At the HSE06 level, TaRh2Cu in Pmmm (remark: without LO-TO splitting) shows a highest zone-center phonon of 240 cm⁻¹. According to r2SCAN, Rh2ZnAl in Fm-3m (+1% uniaxial strain along [001]) (remark: without LO-TO splitting) has a highest zone-center phonon of 303 cm⁻¹.